crystal, system, method, remark, "Ni 2p3/2 binding energy (referenced to the Fermi level, calibrated to one measured line) [eV]"
"bare NiSi (010) substrate (Pnma axes, b < a, c)", "surface Ni atom (bonded to 5 Si, and to I of the adsorbate; 0.1 Å above the adsorbate-free surface's top heavy atom) beside reacted TiI4 (split into I2Ti (on Ni and Si), I (on Si) and I (on Ni)), adsorbate coverage of 0.89 per nm²", RPBE ΔSCF on r²SCAN+rVV10 geometries, "its lab check passed, but had no case like this; the thin slab distorts; the surface is metastable, as it has a lower form; its calibration, in a metal, may not carry over; other products may be lower", 852.81